Calculated properties

r2SCAN+rVV10 run on AuBa2Te3 (space group No. 63) finished: nearest neighbours (Au–Te) = 2.74 Å, nearest neighbours (Ba–Te) = 3.42 Å
r2SCAN+rVV10 run on SnN2F4 (space group No. 2) finished: nearest neighbours (N–N) = 1.09 Å, nearest neighbours (Sn–F) = 1.89 Å